First-principles data

## ordered Ta₀.₅Nb₀.₅P (No. 187)
r2SCAN meta-GGA results
elastic tensor component C13: 151.2 GPa
elastic tensor component C33: 429.5 GPa
elastic tensor component C44: 194.5 GPa

## Zr₂TiSiO₈ (No. 119)
DFT (PBE) results
elastic tensor component C13: 134.8 GPa
elastic tensor component C33: 398.9 GPa
elastic tensor component C44: 53.16 GPa